Simulation summary

* sodium lanthanum ruthenium oxide NaLaRu2O6 in P4/mmm: DFT-PBEsol N(E) within ~0.2 eV of E_F 0.679 states/eV per atom, spin polarisation of the electronic states near the Fermi level 7.51 %
* rutile titanium dioxide in P4_2/mnm, [001] axis strained uniaxially by -1.2%: Buckingham (force field) ΔE vs. the undeformed cell 1.683 meV/atom, σ (uniaxial, tension positive) -4.454 GPa
* B3 beryllium selenide, [110] axis strained uniaxially by -2%: MS2 cell volume per atom 17 Å³/atom
* Ba3Ti2PbO9 in Cmmm: MACE-MPA-0 (machine-learned potential) (remark: without LO-TO splitting) maximum zone-center phonon frequency (no LO-TO splitting) 687 cm⁻¹
* CoSc2SiN4 in P-6m2: DFT-PBEsol total magnetic moment per atom 0.1 μ_B/atom
* AlInAsSb in Pmm2, lattice parameters set to GaAlAsSb values: DFT-PBEsol shear modulus (VRH average) 25.24 GPa, Young's modulus (Voigt–Reuss–Hill average) 68.80 GPa
* TiCl4 (titanium tetrachloride) in P2/c: PBE+D3(BJ) (remark: doubtful) electron effective mass m* 3.76 m_e
* CoMnSeTe, atomically thin sheet: DFT (LDA) (remark: doubtful) ΔH_f 0.0 eV/atom
* hafnium vanadium oxide HfVO4 in P2_1/c: DFT-PBE total magnetic moment per atom 0.2 μ_B/atom
* HgCdSSe in P3m1: PET-OMat-S (machine-learned potential) K_0 47 GPa
* 3C-SiC in F-43m, +1.5% uniaxial strain along [110], other dimensions held: WC hole effective mass (harmonic mean over directions) 0.481 m_e; vs expt.: unstrained SiC (3C, F-43m): hole mass 0.45 m_e
* MgO (magnesium oxide) in Fm-3m, (001) plane strained biaxially by -1.2%: GW (G0W0 from PBEsol) computed VBM–CBM gap 7.1 eV; vs expt.: unstrained MgO (Fm-3m): band gap 7.7 eV (approximate)
* ordered In0.4Ga0.6N in C2: DFT-PBE K_0 149 GPa
* Mg2TiGeO6 in R3: DFT (LDA) hole effective mass (harmonic mean over directions) 1.532 m_e
* lithium bromide Li2Br3 in R-3c, under 2 GPa pressure: PET-OMat-S (machine-learned potential) cell volume per atom 22 Å³/atom
* ordered Ga0.75Al0.25As in Pm: DFT-PBEsol hole effective mass (harmonic mean over directions) 0.123 m_e
* molybdenum rhenium sulfide MoReS4 in Pmma, [010] axis strained uniaxially by -1.5%: PBE+D3(BJ) first-shell S bond distance (max.) 2.445 Å, mean strain normal to the load axis 0.390 %
* Na6PBi in P-6m2: DFT-PBE (remark: doubtful) single-crystal elastic constant C44 7.37 GPa, VRH Poisson's ratio 0.305, v_L (polycrystal) 3.393 km/s, polycrystalline transverse sound velocity 1.796 km/s, Debye temperature from elastic constants 197.8 K
* ZnGePAs in I2_12_12_1, [010] axis strained uniaxially by +1%: DFT-PBE cell volume per atom 22 Å³/atom
* ordered Mg0.4Zn0.6O in R3m: vdW-DF-cx (remark: doubtful: it includes the strain energy of another functional's geometry) ΔH_f -2.0 eV/atom
* ordered In0.25Al0.75N in P3m1: RPBE electron effective mass m* 0.28 m_e
* CoAg2Cu intermetallic in Pmm2, under 9 GPa pressure: DFT-PBE total magnetic moment per atom 0.4 μ_B/atom
* ZrSe2 in Pca21: r2SCAN+rVV10 (remark: doubtful: it includes the strain energy of another functional's geometry) energy relative to the P21/c phase 37.42 meV/atom
* TaSbO5 in Pm: AM05 electron effective mass m* 0.47 m_e
* Ge3C in P2/m, (001) plane strained biaxially by +2.4%: SevenNet-l3i5 (machine-learned potential) cell volume per atom 18 Å³/atom
* Pb3ZrTi2O9 in P4mm, -1% uniaxial strain along [001]: DFT (LDA) electron effective mass m* 0.77 m_e
* Cd2Mg2Te3Se in C2, (001) plane strained biaxially by -1%: DFT-PBEsol first-shell Se bond distance (max.) 2.663 Å, out-of-plane strain normal to (001) 1.190 %
* ordered Ge0.5Si0.5O2 in C2, [001] axis strained uniaxially by -1.5%: PBE+D3 cell volume per atom 15 Å³/atom
* RuRhNiAl3 in P4mm: MACE-MPA-0 (machine-learned potential) shear modulus (VRH average) 104.0 GPa, Young's modulus (Voigt–Reuss–Hill average) 262.5 GPa, single-crystal elastic constant C11 311.2 GPa, single-crystal elastic constant C12 126.2 GPa, single-crystal elastic constant C13 116.8 GPa, single-crystal elastic constant C33 316.2 GPa
* platinum gold germanide PtAuGe2 in Pnnm: PW91 computed VBM–CBM gap 0.0 eV
* CSi7 in R3, (0001) plane strained biaxially by +1.6%: DFT-PBEsol cell volume per atom 16 Å³/atom
* Fe6PdNi intermetallic in P4/mmm, (001) in-plane biaxial strain of -4.5%, no out-of-plane cell relaxation: DFT-PBEsol highest spin moment of any atom 2.502 μB, average in-plane normal stress (+ tensile, − compressive) -20.75 GPa